DFT results

HSEsol run on Ba5Hf4S13 (space group I4/mmm) finished: theoretical least direct gap = 1.62 eV, theoretical band gap with spin-orbit coupling = 1.24 eV, density = 5.49 g/cm³, energy above competing phases = 19 meV/atom
DFT-HSE06 run on Zn3BeSe4 (space group R3m) finished: theoretical least direct gap = 2.83 eV